Computed values

r²SCAN+rVV10 run on Tl4Nd3TmS8 (R-3m) finished: m_n* parallel to the (001) plane = 0.63 m_e, effective mass of electrons along the crystallographic c axis = 8.3 m_e
r2SCAN meta-GGA run on Ti6Al2N (P-3m1) (remark: metallic, and in good metals electrons carry most of the heat) finished: Pugh's ratio B/G = 1.84, longitudinal sound velocity v_L = 7.36 km s⁻¹, v_t = 4.13 km s⁻¹, Debye-averaged speed of sound = 4.60 km s⁻¹, T_D = 554 K, κ_ph,min = 1.4 W/(m·K)